Calculated properties

Mg1 Se5 Sn4 (C2/m), As_Se (site 2 of 3), 1 out of 15; r2SCAN; density of states within about 0.4 eV of the Fermi energy 0.205 states/eV per atom
rhombohedral double perovskite Ba₂BiTaO₆, Ir incorporated on the Bi sublattice, 1 in 4; MS0 (remark: doubtful: it includes the strain energy of another functional's geometry); energy of substitution 2.69 eV
B1 Co6 Ta2 (Fm-3m), (111) surface, 16.9 Å thick; r2SCAN (remark: doubtful); work function Φ 5.27 eV
C1 Hf5 N4 (I4/mmm), V_Hf^× (next to 4 C and 2 N), 50-atom supercell, referenced to the pure elements; BEEF-vdW (remark: doubtful: it includes the strain energy of another functional's geometry); energy of formation 4.75 eV
La1 Mn1 O6 Sb1 (P312), O_i^×, calculated in a cell of 27 atoms; HISS; calculated largest energy gap near the Fermi level 4.173 eV; calculated highest occupied to lowest unoccupied eigenvalue gap 4.173 eV; total magnetization of the cell 9 μB; highest spin magnetic moment among all atomic sites 2.773 μB
Ba3 Mo1 O6 (C2/m), Lu_Ba (6-fold site), 1 out of 12; r2SCAN; unit-cell parameter a 10.56 angstrom; b-axis lattice constant 6.094 angstrom; cell length c 6.156 angstrom; average bond length at the dopant site (6 nearest neighbors) 2.241 angstrom; lattice volume change on a per-atom basis -2.784 %
Ni3 Pt1 (R-3m), (11-20) surface, 3.9 Å thick; LDA; density of states within about 0.2 eV of the Fermi energy 1.999 states/eV per atom; spin polarisation of the electronic states near the Fermi level -72.95 %; highest spin magnetic moment among all atomic sites 0.840 μB
Y1 Zn9 Zr2 (C2/m), Nb_Zr, 1 out of 6; BLYP (remark: doubtful: it includes the strain energy of another functional's geometry); energy of substitution 0.59 eV
Pb1 S1 Se3 Sn2 Zn1 (P1); PBEsol; atomic volume 26.4 Å3/atom
Ba1 F4 Mn1 (Cmc21), (010) surface, 22.6 Å thick; PBEsol (remark: not the ground state); highest spin magnetic moment among all atomic sites 4.293 μB
Cs3 F1 O4 S1 (P-43m), H_i^×, calculated in a cell of 36 atoms; r2SCAN; calculated largest energy gap near the Fermi level 3.289 eV; calculated highest occupied to lowest unoccupied eigenvalue gap 3.289 eV
Cu2 Mg1 Zn4 (R-3m), (0001) surface, 12.4 Å thick; LDA; calculated E_g 0.00 eV
Cu3 Ni1 Pt2 (C2/m), (110) surface, 10.1 Å thick; r2SCAN; density of states within about 0.2 eV of the Fermi energy 0.759 states/eV per atom
alpha-Cu3V2O8, Ag_Cu (5-fold site), 1 out of 6; HSE06; calculated highest occupied to lowest unoccupied eigenvalue gap 1.941 eV; total magnetization of the cell 4 μB; highest spin magnetic moment among all atomic sites 0.751 μB
Ge1 O4 Zr1 (I41/amd), S_O, 1 out of 24; PBEsol (remark: doubtful: the cell isn't fully relaxed); calculated largest energy gap near the Fermi level 3.334 eV; calculated highest occupied to lowest unoccupied eigenvalue gap 3.334 eV
Mn2 O6 Ti1 (P-31m), (10-10) surface, 16.5 Å thick; GAM (remark: not the ground state; doubtful: it includes the strain energy of another functional's geometry); surface energy per unit area 1.31 J m-2